| Crystal | Space group | Case | Functional | Enthalpy of formation [eV per atom] |
|---|---|---|---|---|
| Y2TcH6 | Fm-3m | no spin | DFT-r2SCAN | -0.61 |
| TlAgF2 | Pmmn | - | DFT-r2SCAN | -1.50 |
| Cu2OF2 | Ibam | - | DFT-r2SCAN | -1.40 |
| CuCoO2 | C2/m | - | r2SCAN+U | -1.00 |
| ThFeAsN | P4/nmm | - | DFT-r2SCAN | -1.25 |
| LaPt4Ge12 | Im-3 | - | DFT-r2SCAN | -0.42 |
| Li11Cd7Sn2As8 | P-4m2 | - | r2SCAN+rVV10 | -0.53 |
| KBa3S3Cl | R3m | - | vdW-DF-cx | -2.12 |
| Mg3SbAs | R-3 | - | DFT-r2SCAN | -0.58 |
| Ca2AlNbO6 | P21/c | - | DFT-r2SCAN | -3.29 |
| Li2PdSe2 | Immm | - | DFT-PBE | -0.80 |
| Mg2V3CN4 | R-3m | - | DFT-r2SCAN | -1.05 |
| SrAg4Cd2 | P42/mnm | - | DFT-r2SCAN | -0.17 |
| Tl2Pb2BeO4 | C2 | - | DFT-r2SCAN | -1.29 |
| PdPt2B | Cmcm | no spin | DFT-r2SCAN | -0.22 |
| Y2Ga2AlSi | P-6m2 | - | DFT-r2SCAN | -0.72 |
| LaTc2P2 | I4/mmm | - | DFT-r2SCAN | -1.02 |
| LiSrBi | F-43m | - | DFT-HSE06 | -0.81 |
| CaCo2Ga9 | P6/mmm | - | DFT-r2SCAN | -0.28 |
| Sr3Cd2 | P4/mbm | - | DFT-r2SCAN | -0.27 |
| Y2PBr2 | P-3m1 | - | r2SCAN+rVV10 | -2.03 |
| LiMgCdIn | F-43m | - | DFT-r2SCAN | -0.19 |
| NbMoB4 | P6/mmm | - | vdW-DF3-opt2 | -0.52 |
| RbAgTe | Pmma | - | HSE06+D3 | -0.64 |